First-principles data

Crystal, Space group, Case, Functional, Remark, Result
MoZr2S6, "C2/m, No. 12", -, r2SCAN meta-GGA, -, net moment 0.22 μB/atom
Sc2InGaN4, R3m, "+2.4% uniaxial strain along [0001], other dimensions held", SCAN+rVV10, -, "energy relative to the unstrained cell 7.836 meV/atom; uniaxial stress, positive in tension 10.13 GPa"
Mg2SrBaSeS3, "Pmm2, No. 25", -, DFT-LDA, -, volume 23.8 Å³/atom
Ti3TaSb2P2, "P3m1, No. 156", -, MS-B86bl, -, volume 18.0 Å³/atom
FeRuZrSi, "Imm2, No. 44", -, MACE-MPA-0 (machine-learned potential), -, volume 14.2 Å³/atom
PbNiScLi, "F-43m, No. 216", -, MACE-MPA-0+D3(BJ) (machine-learned potential), -, bulk modulus 107 GPa
AuPtY2, "P4/mmm, No. 123", -, HSE06 hybrid DFT, -, volume 22.2 Å³/atom
Ni2Nb, "Immm, No. 71", -, DFT (PBEsol), without LO-TO splitting, top optical phonon 243 cm-1
GaRhTiMg, "F-43m, No. 216", -, r2SCAN meta-GGA, -, energy of formation -0.58 eV/atom
Al5Ag, "Pmmm, No. 47", -, PET-OMAD-S (machine-learned potential), -, energy of formation -0.01 eV/atom
ZnSb2Te, "R3m, No. 160", -, SCAN+rVV10, -, volume 30.6 Å³/atom
D022 niobium trialuminide, -, "-2.4% biaxial strain parallel to (110), zero out-of-plane strain", SCAN+rVV10, -, "density of states within about 0.2 eV of the Fermi level 0.136 states/eV per atom; energy relative to the unstrained cell 21.69 meV/atom; mean in-plane stress, positive in tension -9.666 GPa"
Mg3BeTe3S, "Cm, No. 8", -, PET-OMat-S (machine-learned potential), -, energy of formation -0.85 eV/atom
AlGa2P2As, "Cm, No. 8", uniaxially strained by -0.8% along [100], GFN1-xTB (tight binding), -, "energy relative to the unstrained cell 0.398 meV/atom; uniaxial stress, positive in tension -0.708 GPa"
Zn2HfY, "P4/mmm, No. 123", -, SevenNet-0 (machine-learned potential), -, shear modulus (Hill average) 18.42 GPa; Young's modulus (Hill average) 51.56 GPa; elastic constant C11 108.1 GPa; elastic constant C12 80.24 GPa; elastic constant C13 77.74 GPa; elastic constant C33 89.27 GPa
In2MgGeN4, "I-42m, No. 121", ε_biax = -1% in the (100) plane, MS1, -, calculated smallest direct gap 1.020 eV
Ga3Ni2Co, "P4/mmm, No. 123", at a pressure of 4 GPa, r2SCAN meta-GGA, -, density of states within about 0.2 eV of the Fermi level 0.469 states/eV per atom
SnCu3, "P63/mmc, No. 194", ε_biax = -1% in the (0001) plane, DFT (PBEsol), -, "mean in-plane stress, positive in tension -1.816 GPa"
magnesium aluminum oxide spinel, -, ε_biax = -1.6% in the (111) plane, r2SCAN meta-GGA, -, "energy relative to the unstrained cell 7.486 meV/atom; mean in-plane stress, positive in tension -7.805 GPa"
TiBa3Se5, "I4/mcm, No. 140", -, MACE-MPA-0+D3(BJ) (machine-learned potential), -, volume 30.0 Å³/atom
Ir2CaSiP, "I4mm, No. 107", -, HSE06 hybrid DFT, -, lowest optical phonon at the zone centre (negative if imaginary) 110.0 cm⁻¹
RhNiAg4, Pmmm, -, DFT (PBEsol), -, calculated band gap 0.00 eV
OsK2O2Br3Cl, "Fmm2, No. 42", -, DFT-LDA, doubtful: the cell and its end members may not have kept one structure, energy of mixing from K2OsO2Cl4 and K2OsO2Br4 in the I4/mmm structure 2.834 meV/atom
SnSr2BaO, "P4/mmm, No. 123", -, MACE-MPA-0 (machine-learned potential), -, bulk modulus 44 GPa
AlNb2Ti, "P42/mmc, No. 131", -, BEEF-vdW, -, calculated band gap 0.00 eV
Ga2Mg2CaN4, "Cm, No. 8", -, evGW0@r²SCAN, -, calculated band gap 3.00 eV
Bi4SnS7, "P-3m1, No. 164", -, r²SCAN+rVV10, doubtful, hole mass (harmonic mean over directions) 0.687 m_e
Sn2BaO3, "C2/c, No. 15", -, r2SCAN meta-GGA, -, energy of formation -1.97 eV/atom
TaNb5Ru2, I4/mmm, -, DFT-LDA, -, calculated band gap 0.00 eV
Rb3BrI2, P-3m1, -, BLYP, -, energy of formation -1.90 eV/atom
BaGeN, "R-3m, No. 166", -, DFT (PBEsol), -, "density of states within about 0.2 eV of the Fermi level 1.009 states/eV per atom; Drude plasma energy (mean over directions) 2.340 eV; Drude plasma energy (in the basal plane) 2.360 eV; Drude plasma energy (along c) 2.300 eV; resistivity times mean free path, ρλ (mean over directions) 20.77 10⁻¹⁶ Ω m²; resistivity times mean free path, ρλ (in the basal plane) 22.21 10⁻¹⁶ Ω m²"
FeLaRa2O6, "Fm-3m, No. 225", -, HSE06 hybrid DFT, not the ground state; without LO-TO splitting, top optical phonon 669 cm-1